Simulation summary

crystal; case; method; mean surface energy [J/m²]; mean tensile surface stress averaged over directions [N/m]
(100) eta-Fe3NNb3 surface; terminated by 4 Nb, with Nb beneath and, on the other side, Nb-terminated, with 2 Fe beneath; r2SCAN; 2.90; 1.4